Simulation summary

r²SCAN+D4 run on Ag1 F5 Mg2 (No. 63), neutral F-site vacancy (site 1 of 3), simulation box of 48 atoms finished: total spin moment m_s of the cell = 1 μ_B, maximum site-projected spin moment = 0.178 μ_B
r²SCAN+rVV10 run on Mo2 Te8 V1 W1 (No. 156), neutral Mo-site vacancy (site 1 of 2), simulation box of 36 atoms (remark: doubtful: the moment doesn't fit the electron count, so bands are partly filled on this k-mesh) finished: total spin moment m_s of the cell = 3.647 μ_B, maximum site-projected spin moment = 1.234 μ_B
optB86b-vdW run on Mn1 O6 Y2 Zn1 (No. 12), Mn-site Sb, 1/4 substitution finished: total spin moment m_s of the cell = 9.998 μ_B, maximum site-projected spin moment = 3.478 μ_B
r²SCAN run on Mn1 O6 Sn1 Y2 (No. 146), neutral Sn-site vacancy, simulation box of 40 atoms finished: total spin moment m_s of the cell = 16 μ_B, maximum site-projected spin moment = 4.082 μ_B
SCAN+rVV10 run on Bi1 Sb1 Sc2 Te6 (No. 8), neutral Sc-site vacancy (site 1 of 2), simulation box of 30 atoms (remark: doubtful: the moment doesn't fit the electron count, so bands are partly filled on this k-mesh) finished: total spin moment m_s of the cell = 2.777 μ_B, maximum site-projected spin moment = 0.371 μ_B
LDA+U run on delafossite YCuO2 (R-3m), Ca substituting for Y, 1 in 7 finished: total spin moment m_s of the cell = 1 μ_B, maximum site-projected spin moment = 0.130 μ_B
GGA-PBEsol run on ordered BeHg0.5Zn0.5S2 (No. 8), neutral interstitial Li atom, simulation box of 32 atoms finished: total spin moment m_s of the cell = 0.926 μ_B, maximum site-projected spin moment = 0.154 μ_B
GGA-PBEsol run on MnSn4Te5 (I4), neutral Te vacancy (next to 2 Mn and 4 Sn), 30-atom cell (remark: not the ground state; doubtful: the moment doesn't fit the electron count, so bands are partly filled on this k-mesh) finished: total spin moment m_s of the cell = 13.81 μ_B, maximum site-projected spin moment = 4.353 μ_B
BLYP run on ordered Sn0.25Ge0.75O2 (No. 5), Ge-site B (site 2 of 2), 1/6 substitution finished: total spin moment m_s of the cell = 1.001 μ_B, maximum site-projected spin moment = 0.343 μ_B
AM05 run on wurtzite zinc sulphide, Zn-site Bi, 1/18 substitution finished: total spin moment m_s of the cell = 0.978 μ_B, maximum site-projected spin moment = 0.349 μ_B
DFT-LDA run on Al1 As2 In2 P1 (No. 156), As-site Si (site 3 of 4), 1/16 substitution (remark: doubtful: the moment doesn't fit the electron count, so bands are partly filled on this k-mesh) finished: total spin moment m_s of the cell = 0.502 μ_B, maximum site-projected spin moment = 0.153 μ_B
r²SCAN run on SrPdF6 (R-3), neutral Sr vacancy, 32-atom cell finished: total spin moment m_s of the cell = 2 μ_B, maximum site-projected spin moment = 0.264 μ_B
optPBE-vdW run on reidite (zirconium silicate), O-site C, 1/16 substitution finished: total spin moment m_s of the cell = 2 μ_B, maximum site-projected spin moment = 0.739 μ_B
WC run on MgVO3 (Cmcm), Mn substituting for Mg, 1 in 6 finished: total spin moment m_s of the cell = 11 μ_B, maximum site-projected spin moment = 4.388 μ_B
mBEEF run on K2NaBi (P63/mmc), neutral K vacancy, 32-atom cell (remark: doubtful) finished: total spin moment m_s of the cell = 0.999 μ_B
GGA-PBEsol run on Gd5Se2O10Br3 (C2/m), In substituting for Se, 1 in 4 (remark: doubtful: the run may have ended in a false, metastable or unconverged electronic or spin state) finished: total spin moment m_s of the cell = 71 μ_B
SOGGA run on Cr1 O4 Sc1 Zn1 (No. 74), neutral Sc-site vacancy, simulation box of 28 atoms (remark: doubtful) finished: total spin moment m_s of the cell = 0.022 μ_B, maximum site-projected spin moment = 2.078 μ_B
r²SCAN+D3(BJ) run on Ba5Ta4O15 (P-3m1), Hf substituting for Ta (3-fold site), 1 in 4 finished: total spin moment m_s of the cell = 1 μ_B, maximum site-projected spin moment = 0.307 μ_B
r²SCAN run on H6 Li4 Os1 (No. 167), neutral Os on the Li site (6-fold site), simulation box of 44 atoms finished: total spin moment m_s of the cell = 1 μ_B, maximum site-projected spin moment = 0.405 μ_B
mBEEF run on F1 H3 K4 (No. 139), neutral F-site vacancy, simulation box of 32 atoms finished: total spin moment m_s of the cell = 1 μ_B, maximum site-projected spin moment = 0.010 μ_B
r²SCAN run on FeGa3 (P42/mnm), Li substituting for Fe, 1 in 8 (remark: doubtful) finished: total spin moment m_s of the cell = 1 μ_B, maximum site-projected spin moment = 0.989 μ_B
TPSSh run on tetragonal STO, Ti-site Lu, 1/8 substitution (remark: doubtful) finished: total spin moment m_s of the cell = 0.999 μ_B
HSE run on Ag2 F7 K3 (No. 68), Ag-site Cu, 1/4 substitution finished: total spin moment m_s of the cell = 0.003 μ_B, maximum site-projected spin moment = 0.923 μ_B
rev-vdW-DF2 run on Cl8 I3 Sb1 (No. 2), I-site Se (next to 2 I), dopant: Se, 16.7% finished: total spin moment m_s of the cell = 0.999 μ_B, maximum site-projected spin moment = 0.171 μ_B